Computed values

We ran DFT-r2SCAN on the (001) face of ZrAgZn (P4/nmm, tetragonal) and found that its workfunction is 3.61 eV.

When the (010) face of Mn5Al (Cmmm, orthorhombic) is calculated with RPBE (remark: relaxed again to a volume 8% smaller than its try's), the RPBE ΔE_ads(*O) is -1.29 eV, the RPBE ΔE_ads(*C) is 0.47 eV and the difference in energy of adsorption (C minus O) at the GGA-RPBE level is 1.76 eV.